## VPtAl (space group P6_3/mmc), (10-12) surface
r2SCAN results
WF: 4.5 eV

## pyrite-type copper disulfide, (210) surface
r2SCAN results
WF: 5.4 eV

## Sr2Ag12Al5 (space group R-3m), (10-10) surface
r2SCAN results
WF: 3.8 eV

## Sc6SiS5 (space group C2/m), (131) surface
r2SCAN results
WF: 3.0 eV

## Ti5Os (space group C2/m), (011) surface
r2SCAN results
WF: 3.4 eV

## Ca2PtN2 (space group I4/mmm), (110) surface
r2SCAN results
WF: 3.3 eV

## Hf2CuSi4 (space group Cmcm), (041) surface
r2SCAN results
WF: 4.9 eV

## ScHf2Sn (space group Cmcm), (001) surface
r2SCAN results
WF: 3.9 eV

## CuAl2-type Ta2Ni, (103) surface, NSP calculation
r2SCAN results
WF: 4.2 eV

## Ca3Au (space group Pnma), (010) surface
r²SCAN+rVV10 results
WF: 2.8 eV

## Hf5TiC5 (space group C2/m), (010) surface
r2SCAN results
WF: 3.6 eV

## MnPd4Au3 (space group I4/mmm), (112) surface
r2SCAN results
WF: 4.8 eV

## ZrMnSi2 (space group Immm), (101) surface
r2SCAN results
WF: 3.4 eV

## Li5Mg2Ag5 (space group C2/m), (110) surface
r2SCAN results
WF: 3.0 eV

## CaAc2Ge2 (space group P4/mbm), (201) surface
r²SCAN+rVV10 results
WF: 3.1 eV

## Ti2In2N (space group R-3m), (0001) surface
r2SCAN results
WF: 4.0 eV

## Mg5NiPt6 (space group Immm), (101) surface
r2SCAN results
WF: 4.0 eV

## Hf2AuAl3 (space group R-3m), (02-21) surface
r²SCAN+rVV10 results
WF: 4.2 eV

## Fe5Co4 (space group I4/mmm), (210) surface
r2SCAN results
WF: 4.3 eV

## V5GaC2 (space group Immm), (001) surface
r²SCAN+rVV10 results
WF: 4.6 eV

## Hf5CuPb3 (space group P6_3/mcm), (11-20) surface
r2SCAN results
WF: 4.2 eV

## Sc4ZrN5 (space group I4/mmm), (110) surface
r2SCAN results
WF: 2.4 eV

## V6RhCu (space group Pm-3), (210) surface
r2SCAN results
WF: 4.1 eV

## Pd6Si (space group Cmcm), (310) surface
r2SCAN results
WF: 5.0 eV

## Fe13Pb2 (space group P-1), (010) surface
r2SCAN results
WF: 4.2 eV

## Th2Tl (space group I4/mcm), (112) surface
r2SCAN results
WF: 3.4 eV

## Pd2GaTe (space group Pmmn), (001) surface
r2SCAN results
WF: 5.0 eV

## TiGe2 (space group Cmcm), (021) surface
r2SCAN results
WF: 4.7 eV

## Sc3In5 (space group Cmmm), (111) surface
r2SCAN results
WF: 3.7 eV

## DyCu4Zn2 (space group I4/mmm), (112) surface
r2SCAN results
WF: 3.8 eV

## Sr2InGe (space group P21/m), (10-1) surface
r²SCAN+rVV10 results
WF: 2.6 eV

## cubic perovskite SrFeO3 (space group Pm-3m), (211) surface
r2SCAN results
WF: 5.3 eV